Computed values

Task: estimate the r2SCAN+rVV10 result for KTlBr4 (space group Pnna, No. 52).
Answer: B/G ratio 2.44, longitudinal sound velocity 2.21 km/s, transverse speed of sound 1.14 km/s, average acoustic velocity 1.27 km/s, θD 116 K and κph,min 0.23 W/mK